{"formula": "TaHf2TiSi4", "sg": "Pmmm, No. 47", "case": "+1.5% uniaxial strain parallel to [100]", "xc": "DFT (r2SCAN)", "longest Hf bond length in the first coordination shell [Å]": 3.031, "average Poisson strain [%]": -0.429}
{"formula": "Ta2HfTe6", "sg": "C2/m, No. 12", "case": "at a pressure of 2 GPa", "xc": "r²SCAN+D3(BJ)", "longest Hf bond length in the first coordination shell [Å]": 2.840, "volume strain εV [%]": -5.221}